Simulation summary

formula, case, theory, remark, result
"model SiOCH: methylated a-SiO2, 2.8 Si-CH3 nm⁻², 1.4 OH nm⁻²", "reaction O-H* + SiCl4 → O-SiCl3* + HCl, 1.45 nm² cell, gas at 10 Pa", transition-state theory on r²SCAN+rVV10, this method missed its lab check on sticking probabilities; one patch of a glass that a learned potential made; the slab may have a lower form, "lg(r_net / s⁻¹) per site, competing pathways excluded, T = 150 °C -7.3; lg(r_net / s⁻¹) per site, competing pathways excluded, T = 250 °C -6.0; lg(r_net / s⁻¹) per site, competing pathways excluded, T = 350 °C -5.0; lg(r_net / s⁻¹) per site, competing pathways excluded, T = 450 °C -4.4"
bare amorphous HfO2, "reaction [C4H9S]* + MoO2Cl2 → Cl* + [C4H9S]MoO2Cl at a full inhibitor layer of butanethiol (bound by BuSH → C4H9S* + H*; 0.8 per nm²), 1.19 nm² cell, gas at 10 Pa", transition-state theory on HSE06-D3(BJ)//r²SCAN+rVV10, not checked against measurements; an unconfirmed saddle; in the adsorbed product the ligand only bridges to the surface; one patch of a glass that a learned potential made; with estimated vibrations, "lg(r_net / s⁻¹) per site, competing pathways excluded, T = 250 °C -2.7; lg(r_net / s⁻¹) per site, competing pathways excluded, T = 400 °C 2.1; lg(r_net / s⁻¹) per site, competing pathways excluded, T = 550 °C 3.9"
clean (110) facet of W, "reaction C2H5S* → C2H5* + S* at a full inhibitor layer of ethanethiol (bound by EtSH → C2H5S* + ½ H2; 6.1 per nm²), 1.48 nm² cell", transition-state theory on optB88-vdW//r²SCAN+rVV10, "r2SCAN+rVV10 missed its lab check on layers' densities and losses; other bonds change too; the loss may only thin the layer; the product can fall back, so it assumes a further step that takes 1 s; the products may lie far above their lowest places", "lg(r_net / s⁻¹) per site, competing pathways excluded, T = 150 °C 2.6; lg(r_net / s⁻¹) per site, competing pathways excluded, T = 250 °C 2.1; lg(r_net / s⁻¹) per site, competing pathways excluded, T = 350 °C 1.8; lg(r_net / s⁻¹) per site, competing pathways excluded, T = 450 °C 1.5"
clean (0001) facet of Ru, "reaction HfCp(OMe)3 → Hf(C5H5)(OMe)2* + OMe* (HfCp(OMe)3 = (cyclopentadienyl)trimethoxohafnium) at a full inhibitor layer of butanethiol (bound by BuSH → C4H9S* + ½ H2; 5.7 per nm²), less one molecule per cell,, 1.57 nm² cell, gas at 10 Pa", transition-state theory on r²SCAN+rVV10, "not checked against measurements; from a constrained structure, not a true saddle; the final products' energy is unknown; with estimated vibrations", "lg(r_net / s⁻¹) per site, competing pathways excluded, T = 150 °C -38.0; lg(r_net / s⁻¹) per site, competing pathways excluded, T = 250 °C -31.8; lg(r_net / s⁻¹) per site, competing pathways excluded, T = 350 °C -27.5"
clean (0001) facet of Co, "reaction [C6H5N]H* + CoCp2 → [C6H5N]Co(C5H5)* + CpH (CoCp2 = bis(cyclopentadienyl)cobalt) at a full inhibitor layer of aniline (bound by aniline → C6H6N* + ½ H2; 2.0 per nm²), 1.47 nm² cell, gas at 10 Pa", transition-state theory on rev-vdW-DF2//r²SCAN+rVV10, not checked against measurements; a spectator ligand has slipped on or left its metal; its electronic state is in doubt; with estimated vibrations, "lg(r_net / s⁻¹) per site, competing pathways excluded, T = 150 °C -11.3; lg(r_net / s⁻¹) per site, competing pathways excluded, T = 250 °C -9.4; lg(r_net / s⁻¹) per site, competing pathways excluded, T = 350 °C -8.1"
amorphous Al2O3 surface with an OH density of 7.2 nm⁻², "reaction O-H* + MoO2Cl2 → O-MoO2Cl* + HCl at a full inhibitor layer of hexanethiol (bound by HexSH + OH* → C6H13S* + H2O; 4.5 per nm²), 1.11 nm² cell, gas at 10 Pa", transition-state theory on optB88-vdW//r²SCAN+rVV10, not checked against measurements; one patch of a glass that a learned potential made; the slab has a lower form; with estimated vibrations, "lg(r_net / s⁻¹) per site, competing pathways excluded, T = 250 °C -10.2; lg(r_net / s⁻¹) per site, competing pathways excluded, T = 400 °C -8.0; lg(r_net / s⁻¹) per site, competing pathways excluded, T = 550 °C -6.6"
amorphous Si3N4 with 4.3 NH2 and 4.3 NH per nm², "reaction Mo(CO)6 → MoC6O6(NH2)* (in which the surface's Si-N bond parts, with what it took from the surface in brackets) at a full inhibitor layer of acetic acid (bound by AcOH + NH2* → C2H3O2* + NH3; 4.3 per nm²), less one molecule per cell,, 1.16 nm² cell, gas at 10 Pa", transition-state theory on rev-vdW-DF2//r²SCAN+rVV10, not checked against measurements; its edge-sharing tetrahedra may be unusually reactive; one patch of a glass that a learned potential made; the slab has a lower form; with estimated vibrations, "lg(r_net / s⁻¹) per site, competing pathways excluded, T = 150 °C -14.1; lg(r_net / s⁻¹) per site, competing pathways excluded, T = 250 °C -11.5; lg(r_net / s⁻¹) per site, competing pathways excluded, T = 350 °C -10.1"
a-WO3 surface (4.1 OH nm⁻²) representing the native oxide of tungsten, "reaction O-[C5H13O2Si]* + Ru(EtCp)2 → O-Ru(EtCp)* + [C5H13O2Si]EtCp (Ru(EtCp)2 = bis(ethylcyclopentadienyl)ruthenium) at a full inhibitor layer of trimethoxy(propyl)silane (bound by Si(nPr)(OMe)3 + H* → SiC5H13O2* + CH4O; 2.0 per nm²), 1.46 nm² cell, gas at 10 Pa", transition-state theory on r²SCAN+rVV10, "not checked against measurements; a structure isn't fully relaxed; from a constrained structure, not a true saddle; one patch of a glass that a learned potential made; the final products' energy is unknown; with estimated vibrations", "lg(r_net / s⁻¹) per site, competing pathways excluded, T = 150 °C -62.8; lg(r_net / s⁻¹) per site, competing pathways excluded, T = 250 °C -51.0; lg(r_net / s⁻¹) per site, competing pathways excluded, T = 350 °C -43.0"
"hydroxylated monoclinic ZrO2(-111), with 4.5 bridging OH per nm²", "reaction O-H* + Hf(NMe2)4 → O-Hf(NMe2)3* + HNMe2 (Hf(NMe2)4 = tetrakis(dimethylamido)hafnium), 1.33 nm² cell, gas at 10 Pa", transition-state theory on optB88-vdW//r²SCAN+rVV10, r2SCAN+rVV10 missed its lab check on sticking probabilities; includes a rearrangement of the surface, "lg(r_net / s⁻¹) per site, competing pathways excluded, T = 150 °C 4.1; lg(r_net / s⁻¹) per site, competing pathways excluded, T = 250 °C 4.1; lg(r_net / s⁻¹) per site, competing pathways excluded, T = 350 °C 4.0; lg(r_net / s⁻¹) per site, competing pathways excluded, T = 450 °C 4.0"
clean (111) facet of Cu, "reaction Hf(NEtMe)4 → C12H31HfN4* + H* (by C-H scission; Hf(NEtMe)4 = tetrakis(ethylmethylamido)hafnium) at a full inhibitor layer of acetylacetone (enol) (bound by Hacac → C5H7O2* + ½ H2; 2.7 per nm²), less one molecule per cell,, 1.48 nm² cell, gas at 10 Pa", transition-state theory on r²SCAN+rVV10, "not checked against measurements; a product has no bond to the surface, and might desorb; assumes that the H is carried off; from a constrained structure, not a true saddle; the inhibitors move aside, over an unknown barrier; with estimated vibrations", "lg(r_net / s⁻¹) per site, competing pathways excluded, T = 150 °C -2.6; lg(r_net / s⁻¹) per site, competing pathways excluded, T = 250 °C -2.9; lg(r_net / s⁻¹) per site, competing pathways excluded, T = 350 °C -3.1"
clean (110) facet of Mo, "reaction MoOCl4 → MoOCl3* + Cl* at a full inhibitor layer of acetic acid (bound by AcOH → C2H3O* + O* + ½ H2; 3.9 per nm²), 1.54 nm² cell, gas at 10 Pa", transition-state theory on optB88-vdW//r²SCAN+rVV10, "not checked against measurements; from a constrained structure, not a true saddle; other bonds change too; with estimated vibrations", "lg(r_net / s⁻¹) per site, competing pathways excluded, T = 250 °C 4.2; lg(r_net / s⁻¹) per site, competing pathways excluded, T = 400 °C 4.1; lg(r_net / s⁻¹) per site, competing pathways excluded, T = 550 °C 4.0"
clean (111) facet of Pt, "reaction butanal → C4H7O* + H* (by C-H scission), 1.07 nm² cell, gas at 10 Pa", transition-state theory on r²SCAN+rVV10, this method missed its lab check on sticking probabilities; assumes that the H is carried off; its electronic state is in doubt, "lg(r_net / s⁻¹) per site, competing pathways excluded, T = 150 °C 4.5; lg(r_net / s⁻¹) per site, competing pathways excluded, T = 250 °C 4.4; lg(r_net / s⁻¹) per site, competing pathways excluded, T = 350 °C 4.3; lg(r_net / s⁻¹) per site, competing pathways excluded, T = 450 °C 4.0"
Si(100)-(2×1):H with one H per dimer atom, "reaction Si-H* + HfCp2Cl2 → Si-Hf(C5H5)Cl2* + CpH (HfCp2Cl2 = dichlorobis(cyclopentadienyl)hafnium), 1.18 nm² cell, gas at 10 Pa", transition-state theory on r²SCAN+rVV10, this method missed its lab check on sticking probabilities; with estimated vibrations, "lg(r_net / s⁻¹) per site, competing pathways excluded, T = 150 °C -21.4; lg(r_net / s⁻¹) per site, competing pathways excluded, T = 250 °C -17.6; lg(r_net / s⁻¹) per site, competing pathways excluded, T = 350 °C -15.0; lg(r_net / s⁻¹) per site, competing pathways excluded, T = 450 °C -13.1"
amorphous Ta2O5 with 4.7 OH per nm², "reaction BuSH → SBu* + H* (by S-H scission; BuSH = butanethiol), 1.27 nm² cell, gas at 10 Pa", transition-state theory on rev-vdW-DF2//r²SCAN+rVV10, "this method missed its lab check on sticking probabilities; one patch of a glass that a learned potential made; the product can fall back, so it assumes a further step that takes 1 s; the slab has a lower form; with estimated vibrations", "lg(r_net / s⁻¹) per site, competing pathways excluded, T = 150 °C -8.3; lg(r_net / s⁻¹) per site, competing pathways excluded, T = 250 °C -9.6; lg(r_net / s⁻¹) per site, competing pathways excluded, T = 350 °C -10.4; lg(r_net / s⁻¹) per site, competing pathways excluded, T = 450 °C -11.0"
bare C54 TiSi2(001) surface, "reaction [C2H5O]* + HfCl4 → Cl* + [C2H5O]HfCl3 at a full inhibitor layer of ethanol (bound by EtOH → C2H5O* + H*; 5.1 per nm²), 1.57 nm² cell, gas at 10 Pa", transition-state theory on rev-vdW-DF2//r²SCAN+rVV10, not checked against measurements; the slab has a lower form; with estimated vibrations, "lg(r_net / s⁻¹) per site, competing pathways excluded, T = 150 °C -8.0; lg(r_net / s⁻¹) per site, competing pathways excluded, T = 250 °C -6.6; lg(r_net / s⁻¹) per site, competing pathways excluded, T = 350 °C -5.6"
bare (100) face of TiN, "reaction [C5H7O2]* + Ru(PhEt)(Et-chd) → [C5H7O2]Ru(PhEt)* + Et-chd (Ru(PhEt)(Et-chd) = (1-ethyl-1,4-cyclohexadiene)(ethylbenzene)ruthenium) at a full inhibitor layer of acetylacetone (enol) (bound by Hacac → C5H7O2* + ½ H2; 3.4 per nm²), less one molecule per cell,, 1.78 nm² cell, gas at 10 Pa", transition-state theory on optB88-vdW//r²SCAN+rVV10, "not checked against measurements; a higher saddle may lie on the way; a spectator ligand has slipped on or left its metal; from a constrained structure, not a true saddle; its electronic state is in doubt; with estimated vibrations", "lg(r_net / s⁻¹) per site, competing pathways excluded, T = 150 °C -18.1; lg(r_net / s⁻¹) per site, competing pathways excluded, T = 250 °C -14.8; lg(r_net / s⁻¹) per site, competing pathways excluded, T = 350 °C -12.6"